DFT results

## interface between Ca3Ir and a-ZrO2
r2SCAN with HSE06 band edges results
remark: a learned potential made the glass; doubtful
hole barrier: 4.33 eV